With PET-OMat-S (machine-learned potential), we obtain for ThCu2Ge2 [I4/mmm] a V/N of 17.8 Å3/atom.
With PBEsol, we obtain for MgTi11Si8 [P4/m] a density of states within about 0.4 eV of the Fermi energy of 0.751 states/eV per atom.
With LDA, we obtain for CsKMoF6 [F-43m] a V/N of 16.8 Å3/atom.
With PBE, we obtain for tetragonal BaMnSb<sub>2</sub> [I4/mmm] ([110] axis strained uniaxially by +0.75%) an average transverse strain of -0.181 %.
Calculations on monoclinic Ni<sub>3</sub>Al<sub>4</sub> [C2/m] (+0.75% [001]/[010] shear strain) with PBEsol yield a density of states within about 0.2 eV of the Fermi energy of 0.492 states/eV per atom, an energy difference ΔE with respect to the unstrained lattice of 0.115 meV/atom and a σ<sub>shear</sub> of 0.351 GPa.
With PET-OMAD-S+D3(BJ) (machine-learned potential), we obtain for orthorhombic HfZr<sub>2</sub>TiO<sub>8</sub> [Cmm2] ((001) biaxial strain, ε = -4.5%) an energy difference ΔE with respect to the unstrained lattice of 57.36 meV/atom and an average in-plane stress (σ<sub>xx</sub> + σ<sub>yy</sub>)/2 (tensile > 0) of -17.99 GPa.
With LDA (VWN), we obtain for rhombohedral LaBi<sub>2</sub>FeO<sub>6</sub> [R3] a net spin moment of 0.50 μB per atom.
With PET-MAD-S 1.6 (machine-learned potential), we obtain for trigonal In<sub>2</sub>GaN<sub>3</sub> [P3m1] a Hill shear modulus of 64.06 GPa, an E<sub>Hill</sub> of 168.2 GPa, an elastic modulus C<sub>11</sub> of 249.6 GPa, an elastic modulus C<sub>12</sub> of 102.3 GPa, an elastic modulus C<sub>13</sub> of 84.89 GPa and an elastic modulus C<sub>33</sub> of 304.5 GPa.